DFT results

an O vacancy near the interface of SiO2 on Si(001) (model 3), 4.2 Å into the amorphous SiO2 from interface 1, at a site bonded to 2 Si
functional: HSE
remark: one site in one model; one charge is only metastable; this method missed its lab check
transition level above valence band of Si (+2/+1): -0.62 eV
transition level below conduction band of Si (+2/+1): 1.75 eV
transition level above valence band of amorphous SiO2 (+2/+1): 3.07 eV
transition level below conduction band of amorphous SiO2 (+2/+1): 4.41 eV
transition level above valence band of Si (+2/0): -1.70 eV
transition level below conduction band of Si (+2/0): 2.82 eV

an O vacancy near the interface of HfO2/SiO2 on Si(001) (model 2), 1.0 Å into the amorphous SiO2 from interface 3, the second interface of SiO2 with HfO2, at a site bonded to 2 Si
functional: HSE
remark: one site in one model; one charge is only metastable; this method missed its lab check
transition level above valence band of Si (+1/0): -0.63 eV
transition level below conduction band of Si (+1/0): 1.76 eV
transition level above valence band of amorphous HfO2 (+1/0): 2.11 eV
transition level below conduction band of amorphous HfO2 (+1/0): 3.44 eV
transition level above valence band of amorphous SiO2 (+1/0): 2.97 eV
transition level below conduction band of amorphous SiO2 (+1/0): 4.50 eV